## orthorhombic Ca3In2As4 (Pnnm)
r²SCAN + SOC results
remark: The undoped crystal's own electrons and holes change the coefficient by 10 μV/K or more up to 10¹⁸ per cm³ at 900 K, and the second set's often at heavier doping and lower temperature too. Those values hang on the gap, and on giving electrons and holes the same relaxation time. r2SCAN usually makes a gap too narrow. HSE06 gives these bands a gap of 0.82 eV
carrier concentration n = p in the undoped material at 300 K: 9.9e+12 per cm³
carrier concentration n = p in the undoped material at 600 K: 1.9e+16 per cm³
carrier concentration n = p in the undoped material at 900 K: 4.4e+17 per cm³

## half-Heusler VRuSb (F-43m)
r2SCAN results
highest polar LO phonon frequency: 305 1/cm